{"formula": "bare Si(100) slab with p(2×2) dimer buckling", "case": "surface Si atom (bonded to 3 Si, and to Cl of the adsorbate; 0.4 Å below the adsorbate-free surface's top heavy atom) beside reacted SiCl2 (split into ClSi (on Si) and Cl (on Si)), coverage 0.85 × 10¹⁴ cm⁻²", "xc": "HSE06 ΔSCF on r2SCAN+rVV10 geometries", "remark": "its lab check passed, but had no case like this; other products may be lower", "Si 2p3/2 XPS binding energy referred to the vacuum level of the surface before adsorption and calibrated to a single measured peak [eV]": 105.16, "Si 2p3/2 core-level shift with respect to the substrate line [eV]": 0.87}